First-principles data

zincblende silicon carbide, substitutional B impurity at the Si site neighboring a substitutional B impurity at the C site, 3C polytype, charge 0, C3v symmetry by HSE06 at r2SCAN's lattice → mean separation of 3 neighboring carbon atoms from the defect's boron atom closest to carbon 1.638 Å, mean separation of 3 neighboring silicon atoms from the defect's boron atom closest to silicon 1.925 Å